1. triclinic SnCuF6 in P-1, triclinic: r2SCAN mass per unit volume 4.70 g cm⁻³, E_compound − E_competing phases -50 meV per atom, cohesive energy (E_coh) 3.90 eV/atom
2. Mn3Fe2O6 in C2/m: r²SCAN+U mass per unit volume 5.09 g cm⁻³, E_compound − E_competing phases 87 meV per atom